When a shorted FeCAP made of (001)-oriented Pca21 Hf0.5Zr0.5O2 and (111)-oriented, titanium-terminated TiN electrodes (8 cation planes thick, ordered alloy, rock-salt TiN strained to fit the film, abrupt single-domain model, polarization counted from cubic fluorite, with 1/2 O removed and 1/2 N added for each outermost cation at its top interface, polarized away from the top interface, at the interface that the polarization points away from) is calculated with r2SCAN+rVV10 (remark: not checked against measurements; the film became distorted at an interface), the greatest height of the film's O beyond its outermost cations is 1.69 Å.